Computed values

DFT-PBEsol run on Al2PAs (space group P3m1) finished: B0 = 79 GPa
SCAN run on orthorhombic ordered Sn0.75Si0.25O2 (space group Immm, orthorhombic) finished: reciprocal of the direction-averaged inverse hole effective mass = 1.402 m0, mixing enthalpy with respect to P42/mnm SnO2 and P42/mnm SiO2 = 96.72 meV atom⁻¹
CHGNet 0.3.0 (machine-learned potential) run on LaCo2B2 (space group I4/mmm) finished: wavenumber of the lowest-lying optical phonon at the Brillouin zone centre (negative if imaginary) = 76.90 cm^-1
WC run on zinc-blende GaP (space group F-43m), at 4 GPa finished: calculated bandgap energy = 1.4 eV [expt.: GaP (zincblende, F-43m) at ambient pressure: band gap = 2.3 eV (300 K)]
MACE-MPA-0 (machine-learned potential) run on trigonal CaGaSiH (space group P3m1, trigonal), ε_biax = +1.5% in the (0001) plane finished: energy difference ΔE with respect to the unstrained lattice = 3.487 meV atom⁻¹, average of the two in-plane principal stresses (tension taken as positive) = 2.145 GPa
DFT-r2SCAN run on alpha-tin (space group Fd-3m, cubic), ε_biax = -0.8% in the (110) plane finished: theoretical density = 5.628 g/cm^3, nearest-neighbor distance averaged over all atoms = 2.829 Å, shortest Sn nearest-neighbour distance = 2.829 Å, maximum distance from Sn to its first-shell neighbors = 2.838 Å, ε⊥ (normal to the (110) plane) = 0.497 % [expt.: unstrained Sn (α (gray tin, diamond cubic), Fd-3m): density = 5.77 g/cm³]
DFT-PBEsol run on rhombohedral ordered Ga0.25Al0.75N (space group R-3m, rhombohedral) finished: wavenumber of the lowest-lying optical phonon at the Brillouin zone centre (negative if imaginary) = 149.8 cm^-1, orientation-averaged phonon thermal conductivity at room temperature = 19.02 W/(m·K), basal-plane (⊥ c) lattice thermal conductivity at room temperature = 22.83 W/(m·K), κL,c(300 K) = 11.41 W/(m·K), Tr(κL)/3 at room temperature with zero isotopic mass variance = 19.13 W/(m·K)
DFT-PBEsol run on NaCl-type hafnium carbide, uniaxial [001] strain of +3% finished: (ρλ)_c = 25.38 10⁻¹⁶ Ω m², energy difference ΔE with respect to the unstrained lattice = 15.38 meV atom⁻¹, uniaxial tensile stress (negative in compression) = 12.91 GPa
DFT-PBEsol run on tetragonal Al3P2Sb (space group I-4m2, tetragonal), ε_biax = -0.8% in the (001) plane finished: energy difference ΔE with respect to the unstrained lattice = 1.030 meV atom⁻¹, average of the two in-plane principal stresses (tension taken as positive) = -0.875 GPa
DFT-r2SCAN run on HfTi2NbN4 (space group P-6m2) finished: ΔEf = -1.7 eV/atom
PET-OMAD-S (machine-learned potential) run on sudburyite (PdSb) (space group P63/mmc), +3% biaxial strain in the (0001) plane, other dimensions held finished: energy difference ΔE with respect to the unstrained lattice = 25.24 meV atom⁻¹, average of the two in-plane principal stresses (tension taken as positive) = 6.207 GPa
PBE0@PBE run on 2H-SiC (space group P63mc), +3% biaxial strain in the (0001) plane, other dimensions held finished: calculated Eg^dir = 5.332 eV [expt.: unstrained SiC (cubic, F-43m): smallest direct gap = 6.0 eV (300 K)]
AM05 run on trigonal AlBPSb (space group P3m1, trigonal), in the unit cell of GaBPSb finished: calculated bandgap energy = 0.7 eV
PET-OMAD-S (machine-learned potential) run on hexagonal close-packed rhenium, ε_biax = +1.2% in the (0001) plane finished: energy difference ΔE with respect to the unstrained lattice = 7.382 meV atom⁻¹, average of the two in-plane principal stresses (tension taken as positive) = 6.673 GPa
DFT-PBEsol run on tetragonal Zr2VCN2 (space group I4mm, tetragonal) (remark: doubtful) finished: ΔEf = -1.3 eV/atom
DFT-PBEsol run on trigonal ordered Mg0.5Hg0.5Se (space group P3m1, trigonal) finished: calculated bandgap energy = 0.3 eV